First-principles data

We ran r2SCAN+SOC on Pt3Cu2 (space group #166) (at 20 GPa) and found that its density of electronic states g(E) within roughly 0.2 eV on either side of the Fermi level is 0.678 states/eV per atom.
We ran hybrid DFT (HSE06) on L12 Ag3In (+2.4% uniaxial deformation along [110]) and found that its density of electronic states g(E) within roughly 0.2 eV on either side of the Fermi level is 0.241 states/eV per atom and its mean carrier speed at the Fermi energy is 14.50 10⁵ m/s.
We ran LAK on CrMnPt6 (space group #123) and found that its density of electronic states g(E) within roughly 0.2 eV on either side of the Fermi level is 0.904 states/eV per atom, its spin polarization near the Fermi level is 47.43 % and its largest on-site spin moment is 4.088 μ_B.
When EuAg2Si2 (space group #139) (under biaxial strain of -0.8% in the (110) plane) is calculated with DFT-PBEsol, the density of electronic states g(E) within roughly 0.2 eV on either side of the Fermi level is 1.353 states/eV per atom, the spin polarization near the Fermi level is 79.78 %, the largest on-site spin moment is 6.453 μ_B, the E(ε) − E(0) is 1.253 meV per atom and the average in-plane stress (tensile positive) is -1.362 GPa.
When Ag2CuIn4 (space group #12) (at 2 GPa) is calculated with DFT-PBEsol, the density of electronic states g(E) within roughly 0.2 eV on either side of the Fermi level is 0.355 states/eV per atom.
When HfNbSe2Te2 (space group #12) (under biaxial strain of -1% in the (100) plane) is calculated with r2SCAN+rVV10, the density of electronic states g(E) within roughly 0.2 eV on either side of the Fermi level is 0.458 states/eV per atom, the E(ε) − E(0) is 2.077 meV per atom and the average in-plane stress (tensile positive) is -1.192 GPa.
We ran r2SCAN+SOC on TaAsSe (space group Immm) (on the lattice of TaAsTe) and found that its density of electronic states g(E) within roughly 0.2 eV on either side of the Fermi level is 0.474 states/eV per atom.
When In4NPAs2 (space group #156) is calculated with DFT (LDA), the density of electronic states g(E) within roughly 0.2 eV on either side of the Fermi level is 0.099 states/eV per atom.